First-principles data

## Y0.5La0.5B4 (space group P4/mbm), random alloy
DFT (r2SCAN) results
V/N: 11 Å^3/atom

## (10-11)-oriented intermetallic LaPt2Zn3 surface (space group P6/mmm), Pt termination above LaZn2
DFT (r2SCAN) results
workfunction: 3.8 eV

## Ag1 Cu1 Hg1 S4 Si1 (space group I-4), substitutional F impurity at the S site
DD-RSH-CAM results
(1+/1-) level relative to the valence band maximum: 1.56 eV
(1+/1-) level's depth below the conduction band minimum: 0.34 eV

## B4 Ba1 Bi2 O10 (space group P21/c), B vacancy, at (0.2, 0.13, 0.66) on a 4e lattice site
r2SCAN with HSE06 band edges results
remark: further charges may be stable
no. of unpaired electrons for defect charge +3: 0.00
no. of unpaired electrons for defect charge +2: 1
no. of unpaired electrons for defect charge +1: 0.00
no. of unpaired electrons for defect charge -1: 0.00
no. of unpaired electrons for defect charge -3: 0.00

## samarium iridium germanide (SmIr2Ge2) (space group P4/nmm), neutral Ir vacancy, Wyckoff position 2c at (0.25, 0.25, 0.63), Ir-rich limit
DFT (r2SCAN) results
unrelaxed defect formation energy: 1.70 eV
change in total magnetic moment excluding 4f moments: 0.0 μB

## rutile SnO2, Nb-Ga pair (Nb_Sn–Ga_Sn)
hybrid DFT (HSE06) results
binding energy (> 0 is attractive) for Ga_Sn^{0} + Nb_Sn^{1+} ⇌ (Ga_Sn-Nb_Sn)^{1+}: 0.23 eV
binding energy (> 0 is attractive) for Ga_Sn^{1-} + Nb_Sn^{1+} ⇌ (Ga_Sn-Nb_Sn)^{0}: 0.57 eV

## pyrite-type MnTe2
r2SCAN+rVV10 results
magnetic moment per atom: 0.0 Bohr magnetons per atom

## (010)-oriented Ba1 Be1 F1 O4 P1 surface (space group Cc), O termination above O, from the bulk band edges
hybrid DFT (HSE06) results
valence band maximum below the vacuum level: 8.5 eV